| compound | case | functional | remark | result |
|---|---|---|---|---|
| bare RuAl(110) surface | surface Al atom (bonded to 6 Ru and 4 Al, and to Ru of the adsorbate; 0.3 Å below the adsorbate-free surface's top heavy atom) beside intact adsorbed (benzene)(1,3-cyclohexadiene)ruthenium, 1.00 nm⁻² coverage | PBEsol ΔSCF on r2SCAN+rVV10 geometries | its lab check passed, but had no case like this; partly dissociated, with a bond stretched by over 18%; at best metastable, as a reacted form is lower | Al 2p3/2 chemical shift referenced to the substrate's own Al 2p3/2 line -0.13 eV |
| amorphous HfO2 with 6.7 OH groups/nm² | Al atom (bonded to 3 Cl, and to O of the surface) of intact adsorbed AlCl3, 0.84 nm⁻² coverage | PBEsol ΔSCF on r2SCAN+rVV10 geometries | not checked against measurements; one small patch, and a learned potential made the glass; a bond of the surface opens | Al 2p3/2 binding energy shift relative to Al bonded to 3 Cl in gas-phase AlCl3 -3.16 eV |
| clean α-Al2O3(0001) | surface Al atom (bonded to 3 O, and to Cl of the adsorbate; 0.5 Å above the adsorbate-free surface's top heavy atom) beside the adsorbed product of the step HfCl4 → HfCl3* + Cl*, 0.73 nm⁻² coverage | PBEsol ΔSCF on r2SCAN+rVV10 geometries | its lab check passed, but had no case like this; the product may have lower forms | Al 2p3/2 chemical shift referenced to the substrate's own Al 2p3/2 line -0.77 eV |
| Ir(111)-(2×2) with 0.25 ML of O in fcc sites | Al atom (bonded to 3 Cl, and to O of the surface) of intact adsorbed AlCl3, 0.98 nm⁻² coverage | PBEsol ΔSCF on r2SCAN+rVV10 geometries | not checked against measurements | Al 2p3/2 CLS relative to Al coordinated to 3 Cl in an isolated AlCl3 molecule, with the pre-adsorption surface work function added -2.77 eV |
| α-cristobalite SiO2(101) with 2.4 OSiMe3 and 2.4 OH per nm² | Al atom (bonded to 3 C, and to O of the surface) of intact adsorbed AlEt3, coverage 0.61 per nm² | HSE06 ΔSCF on r2SCAN+rVV10 geometries | not checked against measurements; one of several forms of this termination | aluminum 2p3/2 binding energy minus that of aluminum bonded to 3 carbon atoms in gaseous AlEt3 -2.06 eV |
| bare NiSi (010) substrate (Pnma axes, b < a, c) | Al atom (bonded to 3 Cl, and to Si of the surface) of intact adsorbed AlCl3, 0.89 nm⁻² coverage | RPBE ΔSCF on r2SCAN+rVV10 geometries | not checked against measurements; the thin slab distorts; the surface is metastable, as it has a lower form | Al 2p3/2 CLS relative to Al coordinated to 3 Cl in an isolated AlCl3 molecule, with the pre-adsorption surface work function added -3.79 eV |
| bare NiAl(110) surface | surface Al atom (bonded to 6 Ni and 4 Al, and to F of the adsorbate; 0.1 Å above the adsorbate-free surface's top heavy atom; Al-Ni 2.46 to 2.65 Å, Al-Al 2.75 to 2.99 Å, Al-adsorbate F 1.87 Å; one of 2 alike) beside reacted SF6 (split into F3S (on Ni) and 3 × F (on Al)), 1.08 nm⁻² coverage | RPBE ΔSCF on r2SCAN+rVV10 geometries | its lab check passed, but had no case like this; other products may be lower | Al 2p3/2 chemical shift referenced to the substrate's own Al 2p3/2 line 0.45 eV |
| bare Ru(0001) | Al atom (bonded to 3 C, and to 3 Ru of the surface) of intact adsorbed AlMe3, coverage 0.99 per nm² | RPBE ΔSCF on r2SCAN+rVV10 geometries | not checked against measurements; at best metastable, as a reacted form is lower | core-level Al 2p3/2 binding-energy shift (relative to Al bonded to 3 C in gaseous AlMe3, after adding the adsorbate-free surface's work function) -1.78 eV |
| (0001)-oriented AlN with three-quarters of a monolayer of fluorine atoms, referenced to the topmost aluminum layer | surface Al atom (bonded to 3 N, and to Cl of the adsorbate; 1.7 Å below the adsorbate-free surface's top heavy atom) beside reacted HCl (split into Cl (on Al) and H (on F)), 1.00 nm⁻² coverage | r2SCAN ΔSCF on r2SCAN+rVV10 geometries | its lab check passed, but had no case like this; the slab has an unscreened polarization field; the slab's own field lowers the top's lines by roughly 0.55 eV against the substrate's; other products may be lower | Al 2p3/2 chemical shift referenced to the substrate's own Al 2p3/2 line 0.19 eV; initial-state contribution to the Al 2p3/2 core-level shift relative to the substrate peak 0.03 eV |
| Si(100)-(2×1), with one Cl on each dimer atom | Al atom (in C4H10Al; bonded to 2 C, and to Cl of the surface) of reacted AlEt3 (split into C4H10AlCl (with Cl from the slab, with no bond to the surface) and C2H5 (on Si)), coverage 0.85 per nm² | PBEsol ΔSCF on r2SCAN+rVV10 geometries | not checked against measurements; other products may be lower | aluminum 2p3/2 binding energy minus that of aluminum bonded to 3 carbon atoms in gaseous AlEt3 -0.22 eV |
| bare Rh(111) | Al atom (in CH3AlCl; bonded to C and Cl, and to 3 Rh of the surface) of reacted AlMe2Cl (split into CH3AlCl (on Rh) and CH3 (on Rh)), coverage 1.01 per nm² | PBEsol ΔSCF on r2SCAN+rVV10 geometries | not checked against measurements; other products may be lower | Al 2p3/2 core-level shift with respect to Al bound to 2 C and Cl in gaseous dimethylaluminum chloride, after addition of the adsorbate-free surface work function -2.48 eV |